Computed values

Ta4Mo3Te14 (P-62c)
functional: r2SCAN+rVV10
largest local moment: 0.42 Bohr magnetons
saturation magnetization: 0.00 T
energy gain of the FM state over the most stable alternative spin configuration: -3 meV per magnetic atom

cubic Li₃Mg₁₂FeO₁₆ (Im3̄m)
functional: r2SCAN+U
remark: the magnetic order is undecided
largest local moment: 2.85 Bohr magnetons
saturation magnetization: 0.12 T
energy gain of the FM state over the most stable alternative spin configuration: 0.0 meV per magnetic atom

karelianite (V₂O₃)
functional: r2SCAN+rVV10
remark: the magnetic order is undecided
largest local moment: 1.35 Bohr magnetons
saturation magnetization: 0.00 T
observed: ordered moment 1.2 μB (for V)

orthorhombic U₂CuAu₃ (Fmmm)
functional: DFT (r2SCAN)
largest local moment: 2.33 Bohr magnetons
saturation magnetization: 0.00 T
abs((N_↑ − N_↓)/(N_↑ + N_↓)) at E_F: 7 %
energy gain of the FM state over the most stable alternative spin configuration: -63 meV per magnetic atom